Simulation summary

HSE06 run on Pt2SnU2 (P4/mbm) finished: E_form = -1.14 eV/atom
r2SCAN+SOC run on Y6AlTe2 (P-62m), neutral Te-on-Y antisite (11-fold site), 27-atom cell finished: electronic density of states near the Fermi level (within about 0.4 eV) = 0.935 states/eV per atom
MACE-MPA-0+D3(BJ) (machine-learned potential) run on BeGeLiNaSe4 (I-4) finished: atomic volume = 22.1 A^3/atom
SCAN+rVV10 run on GeMn3Si (R-3m) finished: electronic density of states near the Fermi level (within about 0.4 eV) = 0.568 states/eV per atom, spin polarization P close to the Fermi level = -45.10 %, maximum spin magnetic moment on a single atom = 2.753 Bohr magnetons
MACE-MPA-0 (machine-learned potential) run on GaMg4Pt2Si(11-20) slab (P-6m2), 4.3 Å thin film finished: E_surf = 0.91 J m-2
PBEsol run on RaCd2Sb2 (P-3m1), (11-20) surface, 12.0 Å film finished: E_surf = 0.46 J m-2
rev-vdW-DF2 run on elemental sulfur (C2/c) finished: effective mass of electrons = 0.39 m₀
GAM run on Ba2SrCaS4 (Cmmm) finished: E_form = -1.77 eV/atom
PBEsol run on Mg2PbSiP4 (I-4) (remark: doubtful) finished: relative permittivity ε_r (electronic contribution, averaged over directions) = 10.98, directionally averaged long-wavelength refractive index = 3.314
r2SCAN run on Ge3Hf5 (P6_3/mcm), vanadium substitutional on Ge, sublattice concentration 1/12 finished: electronic density of states near the Fermi level (within about 0.4 eV) = 0.530 states/eV per atom
r2SCAN run on AuIn4IrSr2(010) slab (Amm2), 6.7 Å thin film (remark: doubtful) finished: electronic density of states near the Fermi level (within about 0.2 eV) = 0.622 states/eV per atom
PBEsol run on ordered Mg0.4Cd0.2Hg0.4Te (C222) finished: E_form = -0.46 eV/atom
r2SCAN+rVV10 run on BPSe4 (I-4), (100) surface, 8.4 Å film (remark: doubtful: it includes the strain energy of another functional's geometry) finished: E_surf = 0.66 J m-2
PET-OMat-S (machine-learned potential) run on NiSn3(10-10) slab (P6_3/m), 12.2 Å thin film finished: E_surf = 0.30 J m-2
r2SCAN run on Au2CrPd (P4/mmm) finished: electronic density of states near the Fermi level (within about 0.4 eV) = 0.589 states/eV per atom, spin polarization P close to the Fermi level = 75.73 %, maximum spin magnetic moment on a single atom = 3.820 Bohr magnetons
r2SCAN+SOC run on zinc tungsten oxide(010) slab (P2_1/c), 7.0 Å thin film finished: EA = 5.22 eV